Substitutional La on the Hf site next to substitutional Nb on the Hf site in monoclinic HfO$_2$ (charge +2, spin 1, about C1 symmetry, nucleus: Hf with 7 O at 2.00 to 2.42 Å, 7.44 Å from the atom with the most spin) was studied in DD-PBE0 on HSE06 geometries, where its net spin on the atom (in its Voronoi cell) equals -0.013 electrons. Within HSE06 ΔSCF on r2SCAN+rVV10 geometries, a C atom (bonded to H and 2 C) of intact adsorbed pyrrole on bare Ge(100), with buckled dimers (p(2×2)) (coverage 0.78 per nm²) (remark: not checked against measurements; less sure, as electrons probably drifted into a level that the hole pulls down) is found to have a core-level C 1s binding-energy shift (relative to C bonded to H and 2 C in gaseous pyrrole) of -0.34 eV. A C atom (in a molecule with no bond to the surface; bonded to 3 H and O; one of 3 alike) of intact adsorbed SiPh(OMe)3 on hydroxylated α-Al$_2$O$_3$(0001) surface with 15.3 bridging OH groups per nm² (coverage 0.73 per nm²) was studied in PBEsol ΔSCF on r2SCAN+rVV10 geometries (remark: its lab check passed, but had no case like this), where its core-level C 1s binding energy (from the vacuum level of the adsorbate-free surface, calibrated to one measured line) equals 291.42 eV. Within DD-r2SCAN, substitutional Ti on the Mg site next to a missing Mg atom in MgO (in its lowest form at each charge) (remark: not checked against measurements) is found to have a transition level above valence band (-1/-2) of 6.89 eV, a pressure coefficient of the transition level's height above the valence band (-1/-2) of 30 meV/GPa and a pressure coefficient of the transition level's depth below the conduction band (-1/-2) of 35 meV/GPa. A surface Ga atom (bonded to 3 N, and to Cl of the adsorbate; level with the adsorbate-free surface's top heavy atom) beside reacted AlCl3 (split into AlCl2 (on Ga and N) and Cl (on Ga)) on clean (10$\bar{1}$0)-oriented GaN surface (coverage 1.01 per nm²) was studied in PBEsol ΔSCF on r2SCAN+rVV10 geometries (remark: its lab check passed, but had no case like this; other products may be lower), where its core-level Ga 2p3/2 binding-energy shift (relative to the substrate's own line) equals 0.52 eV. Within r2SCAN+rVV10, Ta_1 on Os(0001) (remark: this method missed its lab check on barriers) is found to have a hopping diffusion barrier in the easiest direction of 0.597 eV. Within rev-vdW-DF2, the band of the rock of CH3 bonded to Si (2 modes per cell) at the reacting site after the step SiH3CH3(g) → SiH3* + CH3* (at the two atoms of one dimer (bare Si and bare Si)) on (001) face of silicon (2×1 structure, rest of the surface covered with H) (2.4 nm² cell) (remark: not checked against measurements; the product may have lower forms) is found to have an infrared intensity (per cell, field normal to the surface) of 0.1 km/mol. Within RPBE//rev-vdW-DF2, the bond-breaking step CH$_3$CH$_2$I* → C$_2$H$_5$* + iodine adatom on iridium (111) with a preadsorbed PF$_3$ density of 2.9 nm⁻² (1.03 nm² cell) (remark: not checked against measurements) is found to have a reaction energy (each species adsorbed separately) of -0.78 eV.